Calculated properties

## amorphous InGaZnO4 with 6.9 OH per nm², band of the bend of OH bonded to Si (one mode per cell) at the reacting site after the step O-SiH2(NEt2)* + H2O → O-SiH2(OH)* + HNEt2 (earlier: SiH2(NEt2)2 binds at O-H and loses NEt2 as HNEt2), 1.2 nm² cell
rev-vdW-DF2 results
remark: such values missed their lab check in r2SCAN+rVV10; one small patch, and a learned potential made the glass; the product may have lower forms
harmonic wavenumber: 1183 cm-1

## GaN (gallium nitride), substitutional lithium impurity at the gallium site, charge -2, C3v symmetry, local vibrational mode: the 3rd highest of 7, 2-fold degenerate, in a phonon gap
RPBE at r2SCAN's lattice results
remark: its lab check passed, but had no case like this
harmonic wavenumber: 544 cm-1

## zinc-blende GaAs (F-43m), Cu on Ga's site next to N on As's site, charge -2, C3v symmetry, local vibrational mode: the highest of 2, 2-fold degenerate
RPBE at r2SCAN's lattice results
harmonic wavenumber (64-site cell, one k-point): 512 cm-1

## adsorbate-free Mo(110), band of the rock of CH3 bonded to three Mo (the higher in wavenumber of 2 such; one mode per cell) at the reacting site before the step Me* + H* → CH4 (earlier: CH4 dissociates at a bond to H), 1.1 nm² surface cell
rev-vdW-DF2 results
remark: such values missed their lab check in r2SCAN+rVV10
harmonic wavenumber: 571 cm-1

## amorphous SiO2 with 4.1 OH per nm², band of the bend of OH bonded to Si (mixed with the Si-O stretch of OH bonded to Si; the lower in wavenumber of 2 such; one mode per cell) at the reacting site before the step O-H* + O-SiH3* → (O)2SiH2* + H2 (earlier: SiH3(NiPr2) binds at O-H and loses NiPr2 as HNiPr2), 1.5 nm² cell
rev-vdW-DF2 results
remark: such values missed their lab check in r2SCAN+rVV10; one small patch, and a learned potential made the glass
harmonic wavenumber: 966 cm-1

## (110)-oriented silicon with hydrogen surface termination outside the reaction site, band of the wag of SiH2 bonded to Ge and Si (one mode per cell) at the reacting site after the step Si2H6(g) → Si2H5* + H* (at two bonded surface atoms (bare Si and bare Ge)), 1.3 nm² surface cell
PBEsol results
remark: the product may have lower forms
harmonic wavenumber: 673 cm-1

## H-passivated Ge(100)-2×1 surface made up of H–Ge–Ge–H dimers, band of the antisymmetric Hf-N stretch of N bonded to two C and Hf (mixed with the rock of CH3 bonded to N; symmetric N-C stretch of CH3 bonded to N; 2 modes per cell) at the reacting site after the step Ge-H* + Hf(NMe2)4 → Ge-Hf(NMe2)3* + HNMe2, 1.3 nm² surface cell
r2SCAN+rVV10 results
remark: the product may have lower forms
harmonic wavenumber (intensity-weighted mean): 547 cm-1
harmonic wavenumber with D in place of H: 486 cm-1

## 2H-MoS2 (P63/mmc, #194), complex formed by a substitutional oxygen impurity at the sulfur site and a substitutional oxygen impurity at the sulfur site, 2H polytype, at the measured lattice, charge 0, D3h symmetry, local vibrational mode: the highest of 4, shared by the defect's O and O
HSE06 results
harmonic wavenumber: 674 cm-1

## HfO2 (hafnium oxide) (Pca21, #29), complex formed by a substitutional carbon impurity at the oxygen site and a substitutional silicon impurity at the hafnium site, charge +2, at a 4-fold site of O, C1 symmetry, local vibrational mode: the 3rd highest of 3, shared by the defect's C and Si
HSE06 at r2SCAN's lattice results
remark: its lab check passed, but had no case like this; the structure may be metastable in r2SCAN
harmonic wavenumber (96-site cell, one k-point): 864 cm-1

## bare Ir(111), band of the rock of CH3 bonded to Ir (mixed with the rock of CH3 bonded to Ga; 2 modes per cell) at the reacting site after the step GaMe3 → GaMe2* + Me*, 1.0 nm² cell
PBEsol results
remark: such values missed their lab check in r2SCAN+rVV10; the product may have lower forms
harmonic wavenumber (intensity-weighted mean): 724 cm-1

## hydroxylated bixbyite In2O3(111), with 3.4 bridging OH per nm², band of the Hf-O stretch of O bonded to Hf and three In (mixed with the symmetric In-O stretch of O bonded to Hf and three In; one mode per cell) at the reacting site after the step O-H* + HfCl4 → O-HfCl3* + HCl, 1.8 nm² cell
PBEsol results
remark: such values missed their lab check in r2SCAN+rVV10; the product may have lower forms
harmonic wavenumber: 673 cm-1

## alpha-Al2O3, complex formed by a substitutional carbon impurity at the aluminum site and a substitutional chlorine impurity at the oxygen site, charge 0, C1 symmetry, local vibrational mode: the highest of 2
r²SCAN results
remark: its lab check passed, but had no case like this
harmonic wavenumber: 1087 cm-1
harmonic wavenumber (¹³C in place of ¹²C at the defect's C): 1060 cm-1
harmonic wavenumber (¹⁸O in place of ¹⁶O at an O 1.38 Å from the defect's C): 1072 cm-1